Calculated properties

At the r²SCAN level, Ag3Zn2Al2 (space group P-1) shows a resistivity times mean free path along worst axis of 13.6 ×10⁻¹⁶ Ω m².
At the r²SCAN level, NiSrSiN (space group P4/nmm, No. 129) shows a resistivity times mean free path along worst axis of 51.9 ×10⁻¹⁶ Ω m².
At the r²SCAN level, intermetallic Ni3Pt2Al4 (space group C2/m, No. 12) shows a resistivity times mean free path along worst axis of 15.7 ×10⁻¹⁶ Ω m².
According to r²SCAN, titanium gold arsenide (Ti6AuAs2) (space group P-62m, No. 189) has a resistivity times mean free path along worst axis of 48.5 ×10⁻¹⁶ Ω m².
According to r²SCAN, Ba2Ca3Si7 (space group P-62m) has a resistivity times mean free path along worst axis of 200 ×10⁻¹⁶ Ω m².
According to r²SCAN, intermetallic Mg3Zn3In8 (space group Immm, No. 71) has a resistivity times mean free path along worst axis of 13.7 ×10⁻¹⁶ Ω m².
At the r²SCAN level, intermetallic CaLaRhAu (space group Amm2, No. 38) shows a resistivity times mean free path along worst axis of 21.1 ×10⁻¹⁶ Ω m².
At the r²SCAN level, intermetallic Hf2NbPt (space group P4/mmm, No. 123) shows a resistivity times mean free path along worst axis of 14.8 ×10⁻¹⁶ Ω m².
At the r²SCAN level, intermetallic Y5ScAl4 (space group P4/mmm, No. 123) shows a resistivity times mean free path along worst axis of 68.1 ×10⁻¹⁶ Ω m² and a spin polarisation of current of 29 %.
According to r²SCAN, Mn3Si (space group I4/mmm) has a resistivity times mean free path along worst axis of 24.3 ×10⁻¹⁶ Ω m² and a spin polarisation of current of -62 %.
At the r²SCAN level, gold gallium germanide (AuGaGe) (space group P6_3mc, No. 186) shows a resistivity times mean free path along worst axis of 32.9 ×10⁻¹⁶ Ω m².
At the r²SCAN level, copper gallium silicide (Cu15Ga4Si) (space group P4/mmm, No. 123) shows a resistivity times mean free path along worst axis of 10.2 ×10⁻¹⁶ Ω m².
According to r²SCAN+rVV10, Sn3S (space group Pmm2) has a resistivity times mean free path along worst axis of 17.1 ×10⁻¹⁶ Ω m².
At the r²SCAN+rVV10 level, Sr2PdBi3 (space group Pmm2) shows a resistivity times mean free path along worst axis of 48.0 ×10⁻¹⁶ Ω m².
According to r²SCAN, D019 YMg3 (space group P63/mmc) has a resistivity times mean free path along worst axis of 16.3 ×10⁻¹⁶ Ω m².
At the r²SCAN+rVV10 level, bismuth selenide (Bi3Se4) (space group R-3m, No. 166) shows a resistivity times mean free path along worst axis of 55.8 ×10⁻¹⁶ Ω m².
At the r²SCAN level, lanthanum rhodium platinum nitride (La6Rh2PtN) (space group R3, No. 146) shows a resistivity times mean free path along worst axis of 43.0 ×10⁻¹⁶ Ω m².
At the r²SCAN level, intermetallic Y2AuIn (space group P4/mmm, No. 123) shows a resistivity times mean free path along worst axis of 16.8 ×10⁻¹⁶ Ω m².
According to r²SCAN+rVV10, gold molybdenum selenide (AuMo6Se6) (space group C2/m, No. 12) has a resistivity times mean free path along worst axis of 199 ×10⁻¹⁶ Ω m².
According to r²SCAN, iridium zinc boride (Ir3ZnB2) (space group Pmma, No. 51) has a resistivity times mean free path along worst axis of 24.3 ×10⁻¹⁶ Ω m².
At the r²SCAN level, Nb2Co3Ir3 (space group P-6m2) shows a resistivity times mean free path along worst axis of 20.2 ×10⁻¹⁶ Ω m².
According to r²SCAN, intermetallic FePd6Sn (space group P4/mmm, No. 123) has a resistivity times mean free path along worst axis of 21.8 ×10⁻¹⁶ Ω m².
According to r²SCAN, intermetallic VAgAl (space group P4/nmm, No. 129) has a resistivity times mean free path along worst axis of 85.3 ×10⁻¹⁶ Ω m².
According to r²SCAN, calcium rhodium boride (CaRhB4) (space group Cmmm, No. 65) has a resistivity times mean free path along worst axis of 35.0 ×10⁻¹⁶ Ω m².
At the r²SCAN level, LaY2Co9 (space group R-3m) shows a resistivity times mean free path along worst axis of 21.2 ×10⁻¹⁶ Ω m² and a spin polarisation of current of 57 %.
According to r²SCAN, intermetallic Sr2CaZn9 (space group R-3m, No. 166) has a resistivity times mean free path along worst axis of 17.7 ×10⁻¹⁶ Ω m².
At the r²SCAN level, scandium platinum phosphide (ScPtP) (space group P2_1/m, No. 11) shows a resistivity times mean free path along worst axis of 80.6 ×10⁻¹⁶ Ω m².
At the r²SCAN level, Ag6ZnSb (space group P-1) shows a resistivity times mean free path along worst axis of 24.1 ×10⁻¹⁶ Ω m².
At the r²SCAN level, La4Pd3Cu (space group Pmm2) shows a resistivity times mean free path along worst axis of 19.3 ×10⁻¹⁶ Ω m².
According to r²SCAN, intermetallic Ti4Ta4Mo3 (space group C2/m, No. 12) has a resistivity times mean free path along worst axis of 21.8 ×10⁻¹⁶ Ω m².
At the r²SCAN level, lanthanum gallium germanide (La4Ga2Ge5) (space group P2/m, No. 10) shows a resistivity times mean free path along worst axis of 44.2 ×10⁻¹⁶ Ω m².
At the r²SCAN level, niobium ruthenium silicide (NbRuSi) (space group Pnma, No. 62) shows a resistivity times mean free path along worst axis of 22.9 ×10⁻¹⁶ Ω m².